gaseous MoH2F3, name: trifluorodihydridomolybdenum / B2GP-PLYP-D3(BJ)//ωB97X-D3(BJ) (remark: not checked against measurements) / vertical IE: 9.65 eV / adiabatic IE with rearrangement upon ionization: 8.74 eV / vertical electron affinity: 0.94 eV / EA (adiabatic): 2.16 eV / anion VDE: 3.41 eV
HfO$_2$, struck O lattice atom, monoclinic baddeleyite structure, axes a < b < c, β = 99°, bonded to 4 Hf, 192-atom cell at 0 K, kicked about 3° off the line of one of its bonds, towards that neighbour, 3° from pointing at a bonded neighbour, 53° from the c axis, on a line that passes 0.1 Å from the Hf atom 2.1 Å ahead, one trajectory after a recoil of 35.7 eV / HSE06 on r²SCAN geometries (remark: not checked against measurements) / total formation energy of the relaxed residual defects: 5.09 eV